1. I2 basal stacking fault on (0001) in an hcp Ru0.833Rh0.167 random solid solution, without segregation: RPBE on r²SCAN geometries (remark: the same calculation in r2SCAN missed its lab check) fault energy 456 mJ/m²
2. MoSi2 in I4/mmm, no. 139, (110)-plane stacking fault, with a shift of 1/4[1-11], under 2% tensile biaxial strain in the plane: r²SCAN (remark: this method missed its lab check) fault energy 215 mJ/m²
3. GaP in F-43m, no. 216, (110) APB, after sliding sideways from the ideal structure, under 3% tensile strain along the plane's normal, counting the work against that constant stress: r²SCAN (remark: not checked against measurements) fault energy 570 mJ/m²
4. AlP in F-43m, no. 216, shifted antiphase boundary (APB) on the (110) plane, after sliding sideways from the ideal structure: LDA on r²SCAN geometries (remark: not checked against measurements) fault energy 683 mJ/m²
5. random fcc Ir0.667Ru0.333 alloy with an intrinsic stacking fault on (111), without segregation: RPBE on r²SCAN geometries (remark: the same calculation in r2SCAN missed its lab check) fault energy 131 mJ/m²
6. I2 basal stacking fault on (0001) in an hcp Ti0.5Zr0.5 random solid solution, without segregation: r²SCAN (remark: this method missed its lab check; a lower, probably false magnetic state was set aside; this method probably overstates the magnetism) fault energy 239 mJ/m²
7. ZnO in P63mc, I2 stacking fault on (0001), under 3% compressive strain along the plane's normal, counting the work against that constant stress: PBEsol on r²SCAN geometries (remark: not checked against measurements) fault energy 69.7 mJ/m²
8. InP in F-43m, shifted antiphase boundary on (110), after sliding sideways from the ideal structure: HSE06 on r²SCAN geometries (remark: not checked against measurements) fault energy 568 mJ/m²
9. Au in Fm-3m, coherent twin boundary on (111), under 2% compressive biaxial strain in the plane: PBEsol on r²SCAN geometries (remark: not checked against measurements) fault energy 1.0 mJ/m²
10. AlN in P63mc, no. 186, I2 stacking fault on (0001), under 3% compressive strain along the plane's normal, counting the work against that constant stress: HSE06 on r²SCAN geometries (remark: not checked against measurements) fault energy 344 mJ/m²
11. SiC in P63mc, stacking fault (4,3) on (0001), 6H polytype, Zhdanov numbers counted towards the Si face: LDA on r²SCAN geometries (remark: not checked against measurements) fault energy 4.0 mJ/m²
12. MgO in Fm-3m, no. 225, coherent twin on (111) whose composition plane is a cation layer: LDA on r²SCAN geometries (remark: not checked against measurements) fault energy 1072 mJ/m²